Relaxed structures from a DFT study of CH4 adsorbed on Ge(111), with one H on each top Ge atom

They can include metastable forms and reference structures, such as a clean host or a free molecule. Learned potentials proposed many of the starting structures, and made any amorphous part.

A slab (CGe54H22), relaxed in r2SCAN+rVV10 with the first 27 atoms held:
77
Lattice="11.9997 0 0 -5.9999 10.3921 0 0 0 27" pbc="T T F"
H 0 0 5
H 4 0 5
H 8 0 5
H -2 3.464 5
H 2 3.464 5
H 6 3.464 5
H -4 6.928 5
H 0 6.928 5
H 4 6.928 5
Ge 0 0 6.541
Ge 4 0 6.541
Ge 8 0 6.541
Ge -2 3.464 6.541
Ge 2 3.464 6.541
Ge 6 3.464 6.541
Ge -4 6.928 6.541
Ge 0 6.928 6.541
Ge 4 6.928 6.541
Ge 0 2.309 7.358
Ge 4 2.309 7.358
Ge 8 2.309 7.358
Ge -2 5.773 7.358
Ge 2 5.773 7.358
Ge 6 5.773 7.358
Ge -4 9.237 7.358
Ge 0 9.237 7.358
Ge 4 9.237 7.358
Ge 0.002 2.308 9.794
Ge 4.002 2.308 9.794
Ge 8.003 2.307 9.793
Ge -1.998 5.773 9.795
Ge 2.002 5.771 9.794
Ge 6.002 5.771 9.794
Ge -3.996 9.235 9.795
Ge 0.001 9.235 9.795
Ge 4.002 9.236 9.794
Ge 2.004 1.152 10.61
Ge 6.005 1.152 10.608
Ge 10.004 1.152 10.612
Ge 0.004 4.616 10.61
Ge 4.004 4.616 10.611
Ge 8.004 4.615 10.608
Ge -1.996 8.08 10.621
Ge 2.004 8.08 10.61
Ge 6.004 8.08 10.61
Ge 2.006 1.152 13.049
Ge 6.006 1.152 13.046
Ge 0.005 4.614 13.049
Ge 8.005 4.614 13.046
Ge 2.006 8.079 13.049
Ge 6.005 8.078 13.049
Ge 10.006 1.151 13.053
Ge 4.005 4.615 13.051
Ge -1.996 8.08 13.066
Ge 4.008 0.003 13.835
Ge -1.994 3.46 13.832
Ge 2.006 3.46 13.832
Ge 6.008 3.459 13.831
Ge 0.01 6.921 13.834
Ge 4.007 6.924 13.832
Ge 8.001 6.919 13.835
Ge -5.991 10.387 13.833
Ge 2.006 10.388 13.832
H 4.016 0.025 15.375
H -1.993 3.462 15.374
H 2.008 3.458 15.374
H 6.012 3.457 15.373
H 0.028 6.911 15.376
H 4.009 6.924 15.375
H 7.986 6.9 15.375
H -5.987 10.384 15.375
H 2.005 10.386 15.374
H -1.894 8.02 16.751
H -3.361 8.862 17.292
C -2.465 8.338 17.621
H -2.749 7.466 18.207
H -1.857 9.004 18.229

A slab (CGe54H22), relaxed in r2SCAN+rVV10 with the first 27 atoms held:
77
Lattice="11.9997 0 0 -5.9999 10.3921 0 0 0 27" pbc="T T F"
H 0 0 5
H 4 0 5
H 8 0 5
H -2 3.464 5
H 2 3.464 5
H 6 3.464 5
H -4 6.928 5
H 0 6.928 5
H 4 6.928 5
Ge 0 0 6.541
Ge 4 0 6.541
Ge 8 0 6.541
Ge -2 3.464 6.541
Ge 2 3.464 6.541
Ge 6 3.464 6.541
Ge -4 6.928 6.541
Ge 0 6.928 6.541
Ge 4 6.928 6.541
Ge 0 2.309 7.358
Ge 4 2.309 7.358
Ge 8 2.309 7.358
Ge -2 5.773 7.358
Ge 2 5.773 7.358
Ge 6 5.773 7.358
Ge -4 9.237 7.358
Ge 0 9.237 7.358
Ge 4 9.237 7.358
Ge 0.002 2.308 9.794
Ge 4.002 2.308 9.794
Ge 8.003 2.308 9.793
Ge -1.998 5.774 9.795
Ge 2.002 5.772 9.794
Ge 6.002 5.772 9.794
Ge -3.997 9.235 9.795
Ge 0.001 9.235 9.795
Ge 4.002 9.236 9.794
Ge 2.004 1.153 10.61
Ge 6.005 1.153 10.607
Ge 10.004 1.152 10.612
Ge 0.003 4.617 10.611
Ge 4.004 4.616 10.611
Ge 8.004 4.616 10.608
Ge -1.997 8.081 10.619
Ge 2.004 8.081 10.611
Ge 6.003 8.081 10.61
Ge 2.006 1.152 13.049
Ge 6.007 1.153 13.045
Ge 8.005 4.614 13.046
Ge 6.005 8.079 13.049
Ge 10.006 1.151 13.052
Ge 0.005 4.615 13.05
Ge 4.005 4.615 13.05
Ge -1.997 8.081 13.063
Ge 2.005 8.08 13.05
Ge 4.009 0.003 13.833
Ge -1.994 3.46 13.832
Ge 2.006 3.46 13.833
Ge 6.007 3.46 13.831
Ge 0.008 6.923 13.834
Ge 4.006 6.924 13.832
Ge 8.002 6.919 13.834
Ge -5.991 10.387 13.833
Ge 2.006 10.388 13.832
H 4.02 0.026 15.372
H -1.994 3.462 15.374
H 2.009 3.458 15.375
H 6.011 3.457 15.373
H 0.02 6.917 15.376
H 4.009 6.923 15.375
H 7.989 6.902 15.374
H -5.988 10.385 15.375
H 2.005 10.387 15.374
H -1.943 8.02 16.826
H -3.418 8.962 17.132
C -2.571 8.463 17.599
H -1.991 9.187 18.167
H -2.932 7.681 18.264

A slab (CGe54H22), relaxed in r2SCAN+rVV10 with the first 27 atoms held:
77
Lattice="11.9997 0 0 -5.9999 10.3921 0 0 0 27" pbc="T T F"
H 0 0 5
H 4 0 5
H 8 0 5
H -2 3.464 5
H 2 3.464 5
H 6 3.464 5
H -4 6.928 5
H 0 6.928 5
H 4 6.928 5
Ge 0 0 6.541
Ge 4 0 6.541
Ge 8 0 6.541
Ge -2 3.464 6.541
Ge 2 3.464 6.541
Ge 6 3.464 6.541
Ge -4 6.928 6.541
Ge 0 6.928 6.541
Ge 4 6.928 6.541
Ge 0 2.309 7.358
Ge 4 2.309 7.358
Ge 8 2.309 7.358
Ge -2 5.773 7.358
Ge 2 5.773 7.358
Ge 6 5.773 7.358
Ge -4 9.237 7.358
Ge 0 9.237 7.358
Ge 4 9.237 7.358
Ge 0.003 2.309 9.795
Ge 4.002 2.308 9.794
Ge 8.002 2.308 9.794
Ge -1.997 5.771 9.795
Ge 2.001 5.771 9.795
Ge 6.002 5.771 9.794
Ge -3.997 9.236 9.794
Ge 0.002 9.236 9.794
Ge 4.004 9.235 9.792
Ge 2.003 1.153 10.612
Ge 6.003 1.152 10.611
Ge 10.004 1.151 10.606
Ge 0.003 4.617 10.619
Ge 4.003 4.616 10.612
Ge 8.003 4.616 10.612
Ge -1.996 8.08 10.612
Ge 2.005 8.081 10.606
Ge 6.004 8.08 10.61
Ge 10.005 1.149 13.042
Ge 2.007 8.08 13.043
Ge 6.005 8.079 13.05
Ge 2.005 1.152 13.052
Ge 6.005 1.151 13.051
Ge 0.002 4.617 13.063
Ge 4.004 4.615 13.052
Ge 8.005 4.614 13.052
Ge -1.994 8.08 13.051
Ge 2.006 3.46 13.837
Ge 6.006 3.46 13.834
Ge 10.002 3.452 13.832
Ge -3.993 6.923 13.832
Ge 0.011 6.931 13.833
Ge 4.006 6.925 13.831
Ge -5.995 10.388 13.831
Ge -1.994 10.388 13.834
Ge 2.008 10.387 13.829
H 9.991 3.424 15.372
H 2.014 3.456 15.379
H 6.009 3.458 15.376
H -3.996 6.926 15.375
H 4.005 6.926 15.373
H 0.029 6.954 15.372
H -5.996 10.388 15.373
H -1.991 10.387 15.376
H 2.014 10.384 15.371
H -1.959 5.746 16.865
H -0.434 4.861 17.069
C -1.27 5.322 17.592
H -1.786 4.569 18.185
H -0.899 6.111 18.244

A slab (CGe54H22), relaxed in r2SCAN+rVV10 with the first 27 atoms held:
77
Lattice="11.9997 0 0 -5.9999 10.3921 0 0 0 27" pbc="T T F"
H 0 0 5
H 4 0 5
H 8 0 5
H -2 3.464 5
H 2 3.464 5
H 6 3.464 5
H -4 6.928 5
H 0 6.928 5
H 4 6.928 5
Ge 0 0 6.541
Ge 4 0 6.541
Ge 8 0 6.541
Ge -2 3.464 6.541
Ge 2 3.464 6.541
Ge 6 3.464 6.541
Ge -4 6.928 6.541
Ge 0 6.928 6.541
Ge 4 6.928 6.541
Ge 0 2.309 7.358
Ge 4 2.309 7.358
Ge 8 2.309 7.358
Ge -2 5.773 7.358
Ge 2 5.773 7.358
Ge 6 5.773 7.358
Ge -4 9.237 7.358
Ge 0 9.237 7.358
Ge 4 9.237 7.358
Ge 0.003 2.308 9.796
Ge 4.001 2.307 9.795
Ge 8.002 2.307 9.794
Ge -1.997 5.772 9.794
Ge 2.002 5.772 9.794
Ge 6.003 5.771 9.791
Ge -3.997 9.237 9.795
Ge 0.002 9.236 9.794
Ge 4.002 9.236 9.794
Ge 2.003 1.153 10.618
Ge 6.003 1.152 10.612
Ge 10.004 1.152 10.613
Ge 0.004 4.616 10.613
Ge 4.005 4.617 10.606
Ge 8.004 4.616 10.609
Ge -1.996 8.081 10.612
Ge 2.004 8.08 10.611
Ge 6.004 8.079 10.606
Ge 4.007 4.617 13.043
Ge 8.004 4.616 13.047
Ge 6.005 8.078 13.043
Ge 2.003 1.153 13.061
Ge 6.005 1.151 13.052
Ge 10.005 1.151 13.054
Ge 0.006 4.616 13.054
Ge -1.995 8.08 13.052
Ge 2.006 8.079 13.051
Ge -1.995 3.461 13.832
Ge 2.012 3.466 13.833
Ge 6.006 3.461 13.831
Ge -3.994 6.924 13.831
Ge 0.007 6.925 13.835
Ge 4.008 6.923 13.829
Ge -1.993 10.388 13.836
Ge 2.006 10.388 13.835
Ge 6.004 10.381 13.834
H 2.033 3.485 15.373
H 6.006 3.463 15.373
H 9.995 3.467 15.374
H -3.996 6.923 15.373
H 0.009 6.924 15.377
H 4.014 6.92 15.371
H -1.988 10.385 15.379
H 2.008 10.386 15.377
H 5.998 10.354 15.374
H -0.092 2.361 16.723
H 1.392 1.511 17.2
C 0.509 2.03 17.568
H -0.079 1.354 18.186
H 0.813 2.894 18.156
